* the reaction Rh(CH2CHCH2)(CO)2* + H* → Rh(CO)2* + CH3CHCH2* on Rh(111): rev-vdW-DF2 (remark: DFT didn't follow the whole path) Rh–C distance in the transition state, breaking bond 2.23 Å, d(C–H) at the transition state for the incipient bond 1.58 Å, imaginary frequency of the transition state (magnitude, rigid slab) 820 cm-1, Q_ads^TS (Bader, net) -0.35 e, change in forward activation energy on including zero-point energy -0.09 eV